Calculated properties

compound & space group & system & theory & remark & surface formation energy [J m-2] & measured \\
\hline
HgCd4Te5 & R3m & (11-20) surface & r2SCAN+rVV10 & - & 0.35 & - \\
TlSe-type TlInS₂(100) slab & - & - & r2SCAN meta-GGA & - & 0.22 & - \\
K₂Dy(CO₃)(PO₄) & #11 & (011)-oriented surface & r2SCAN meta-GGA & - & 0.47 & - \\
Cr(110) slab & #229 & - & r2SCAN meta-GGA & - & 2.79 & Cr (bcc, Im-3m): mean surface energy 2.2 J/m² \\
NbWMo(113) slab & #42 & - & r2SCAN meta-GGA & - & 2.98 & - \\
Ga4SnO8 & C2/m & (20-1) surface & r2SCAN meta-GGA & - & 0.83 & - \\
Cd₂SnSiAs₄(102) slab & #82 & - & r2SCAN+rVV10 & - & 0.74 & - \\
Ta₂C(2-1-12) slab & #162 & - & r2SCAN meta-GGA & - & 3.43 & - \\
Ni2V2O7 & P21/c & (100) surface & r2SCAN+U & - & 0.85 & - \\
YMoN₃(111) slab & #33 & - & r2SCAN+rVV10 & may be polar & 1.77 & - \\
Sr₆Nb₂O₁₁(-115) slab & #1 & - & r2SCAN meta-GGA & - & 1.04 & - \\
Ti5O & C2/c & (310) surface & r2SCAN meta-GGA & - & 2.27 & - \\
ScMg₃Rh₄(0001) slab & #166 & - & r2SCAN meta-GGA & - & 2.00 & - \\
GeO₂(111) slab & #43 & - & r2SCAN meta-GGA & - & 0.63 & - \\
CuAu-I-type MnPt(102) slab & - & - & r2SCAN meta-GGA & - & 2.07 & - \\
Zn₂ScSbO₆(10-17) slab & #146 & - & r2SCAN meta-GGA & - & 1.50 & - \\